Simulation summary

isolated neutral Fe–Re diatomic system, lowest-energy spin-unrestricted solution found
functional: scalar-relativistic r2SCAN
net number of unpaired spins (1.3 Å apart): 3
net number of unpaired spins (1.4 Å apart): 3
net number of unpaired spins (1.5 Å apart): 3
net number of unpaired spins (1.6 Å apart): 3
net number of unpaired spins (1.8 Å apart): 3
net number of unpaired spins (2 Å apart): 7

OH-covered Cu2O(100) (5.6 bridging OH per nm²), a model for native Cu oxide, reaction HfCl4 → HfCl3* + Cl* (with one of the surface's OH pulled off it and onto the Hf), 1.43 nm² supercell
functional: r2SCAN+rVV10
length of the new Hf-O bond in the product: 1.91 Å
length of the new Cl-Cu bond in the product: 2.17 Å